Simulation summary

one-shot HSE06 on r2SCAN+rVV10 orbitals and geometries gives a free-standing (100) film of 6 cation layers cut from polar orthorhombic (Pca21) Hf0.5Zr0.5O2 (polar axis c, Hf and Zr in alternate planes, with 2 × (O replaced by 2 F) on each face per 26 Å² cell) (remark: not checked against measurements; the k-mesh can miss a band edge) an IP of the P+ surface of 10.22 eV, an E_vac − E_VBM at the negative polar surface of 10.34 eV, a χ (P⁺ surface) of 4.45 eV, an EA (negative polar face) of 4.56 eV and a calculated Eg (counting any surface states) of 5.8 eV.
r2SCAN+rVV10 predicts that an unsupported 6-cation-layer (011) slab cleaved from ferroelectric o-HfO2 (Pca21) (polarization along c, 1 OH⁻ adsorbed on the positive surface and 1 H⁺ on the negative surface per 37 Å² cell) (remark: not checked against measurements; sensitive to the arrangement of H; the k-mesh can miss a band edge) has an IP of the P+ surface of 6.95 eV, an E_vac − E_VBM at the negative polar surface of 5.77 eV, a χ (P⁺ surface) of 2.76 eV, an EA (negative polar face) of 1.58 eV and a calculated Eg (counting any surface states) of 4.2 eV.
r2SCAN+rVV10 predicts that an m-ZrO2 (-101) slab in vacuum (P21/c, 8 cation layers) (1 O per face in a 35 Å² surface unit cell, each replaced with 2 Cl) (remark: the same calculation in HSE06 missed its lab check; the k-mesh can miss a band edge) has an IE from the bulk valence band edge (two-face mean) of 9.00 eV.